Calculations on Ca$_{3}$AlSb$_{3}$ (Cmce, No. 64) (gap: HSE06, wavelength: 589, thickness: 500) with r²SCAN+rVV10 yield a computed Kane energy E$_{P}$ of the lowest direct interband transition of 0.00 eV.
Calculations on Na3MnAsCl2 (P4/nmm) with DFT (PBE) yield a heat of formation of -1.2 eV atom⁻¹.
With r2SCAN meta-GGA, we obtain for NaLiMn$_{3}$S$_{4}$ (P-42m, No. 111) a max. atomic moment of 4.13 μ_B, a magnetization of 0.00 T and an energy gain of the FM state over the most stable alternative spin configuration of -354 meV per magnetic atom.
Calculations on YMnPt (P4/nmm, No. 129) with r2SCAN meta-GGA yield a net magnetic moment μ of 0.0 Bohr magnetons per atom.
With r2SCAN meta-GGA, we obtain for lanthanum aluminate (I4/mcm, No. 140) a net magnetic moment μ of 0.0 Bohr magnetons per atom.
With r²SCAN+rVV10, we obtain for TlCl$_{2}$ (P4/nbm, No. 125) a computed energy band gap of 1.9 eV.
With r2SCAN meta-GGA, we obtain for La5NiPb3 (P63/mcm) a mean atomic volume of 32 Å³/atom.
With r2SCAN meta-GGA, we obtain for NaMn$_{2}$SbSe (P4mm, No. 99) a ρ of 4.14 g/cc, a ΔE vs. competing phases of 20 meV per atom and a cohesive energy per atom of 3.20 eV atom⁻¹.
With r²SCAN0, we obtain for MgHfF$_{6}$ (P312, No. 149) a heat of formation of -4.0 eV atom⁻¹.
With r2SCAN meta-GGA, we obtain for AgTeAt (P41) a net magnetic moment μ of 0.0 Bohr magnetons per atom.
Calculations on hafnium nitride iodide (R-3m, No. 166) with DFT (PBE) yield a ρ of 7.62 g/cc, a ΔE vs. competing phases of 59 meV per atom and a cohesive energy per atom of 5.70 eV atom⁻¹.
With r²SCAN+rVV10, we obtain for Mo$_{5}$Se$_{6}$Cl$_{6}$ (P31m, No. 157) a mean atomic volume of 22 Å³/atom.